{"formula": "LiFeHfTiO6", "sg": "#146", "xc": "r2SCAN", "net spin moment [μ_B/atom]": 0.50}
{"formula": "SrMnSb2", "sg": "P4/nmm", "case": "+1.5% biaxial strain in the (001) plane, other dimensions held", "xc": "PBEsol", "net spin moment [μ_B/atom]": 0.00}
{"formula": "Fe3Co2Pt", "sg": "P-3m1", "case": "on the lattice of Fe3Co2Ni", "xc": "revTPSS", "net spin moment [μ_B/atom]": 2.08}
{"formula": "NiCN2", "sg": "#194", "case": "using the PbCN2 cell parameters", "xc": "r2SCAN+rVV10", "net spin moment [μ_B/atom]": 0.50}
{"formula": "CeNi2In", "sg": "Fm-3m", "case": "on the lattice of CeAu2In", "xc": "PBEsol", "net spin moment [μ_B/atom]": 0.00}
{"formula": "Mo2TaVSe8", "sg": "Pmm2", "xc": "r2SCAN+D3(BJ)", "net spin moment [μ_B/atom]": 0.07}
{"formula": "Co2Ni3Pd3", "sg": "P2/m", "xc": "PBEsol", "net spin moment [μ_B/atom]": 0.82}
{"formula": "Co3PdMn2", "sg": "#38", "xc": "HSE06", "net spin moment [μ_B/atom]": 2.16}
{"formula": "GdOCl", "sg": "P4/nmm", "case": "+3% uniaxial strain along [001]", "xc": "PBEsol", "net spin moment [μ_B/atom]": 2.33}
{"formula": "Na3Mn2BiO6", "sg": "#12", "case": "15 GPa", "xc": "PBEsol+U", "net spin moment [μ_B/atom]": 0.00}
{"formula": "ReNiSn", "sg": "P-43m", "case": "at 10 GPa", "xc": "MS0", "net spin moment [μ_B/atom]": 0.11}
{"formula": "Ti2TaV3C4", "sg": "#164", "case": "8 GPa", "xc": "PBEsol", "net spin moment [μ_B/atom]": 0.16}
{"formula": "ReTe2Cl12", "sg": "#2", "xc": "HSE06", "net spin moment [μ_B/atom]": 0.20}
{"formula": "Ca2NiO4", "sg": "#139", "case": "(001)-layered antiferromagnetic order", "xc": "PBEsol", "net spin moment [μ_B/atom]": 0.00}
{"formula": "Li4RuO4", "sg": "#87", "xc": "BEEF-vdW", "net spin moment [μ_B/atom]": 0.32}
{"formula": "NaBaVF6", "sg": "#149", "xc": "r2SCAN+SOC", "net spin moment [μ_B/atom]": 0.22}